First-principles data

C dangling bond (three Si back bonds) near the interface of SiO2 with the polar faces of 4H-SiC, 1.0 Å into the 4H-SiC from interface 2, the C face, (000-1), of 4H-SiC against SiO2 by HISS (remark: one site in one model; one charge is only metastable; the same calculation in HSE06 failed its lab check) -> Fermi level above the 4H-SiC VBM at which charge states +1 and 0 have equal formation energy -0.16 eV